Simulation summary

With r²SCAN+rVV10, we obtain for the reaction AsH3(g) → AsH2* + H* (dissociative adsorption) at neighbouring atoms of two dimers in one row (bare Si and bare Si) on bare silicon (001) wafer surface, 2×1 reconstructed (2.36 nm² cell) a zero-point vibrational energy (ZPVE) correction to the barrier height, measured from the adsorbed state of -0.10 eV, a change in the transition-state energy on including ZPE, versus separated reactants of -0.02 eV and a ZPE(adsorbed state before reaction) − ZPE(separated reactants) of 0.08 eV.

With DFT (PBEsol), we obtain for an aluminum dopant on a gallium site in ZnInGaO4 in R3m, #160 (ordered model, neutral) a minimum principal value of the onsite force-constant tensor Φii of the aluminum atom of 15.1 eV/Å², an Al self-force constant in the principal direction of intermediate stiffness of 21.4 eV/Å² and a maximum principal value of the onsite force-constant tensor Φii of the aluminum atom of 21.4 eV/Å².

Calculations on the reaction Si2Cl6* → SiCl2SiCl3* + Cl* on Si-terminated tetragonal MoSi2(112) with harmonic transition-state theory on RPBE//rev-vdW-DF2 (remark: the saddle is mainly another motion than the bond's breaking) yield a common logarithm of the rate constant of the back reaction in s⁻¹ per site, at 300 °C and unit coverages of -7.1 and a log10 of the reactive sticking coefficient at 300 °C of -15.5.

With r²SCAN on r²SCAN+rVV10 geometries, we obtain for the reaction Si-O + HF → Si-F + H-O of one molecule with one Si-O bond in a-MgSiO3 (at one 1.59 Å bond picked for a low transition state, with the attacked Si bonded to 4 O, and the leaving O to 1 Si and 2 Mg at angles of 90° and 135° to the bond) (remark: the same calculation in r2SCAN+rVV10 missed its lab check on reaction energies; a learned potential made the glass; other bonds change too; the search is unsure in glasses with a metal; the attacked bond doesn't fully break; counted from a lower form of the glass) an energy of reaction from the separated gas molecule and glass, negative when energetically favored of -0.28 eV.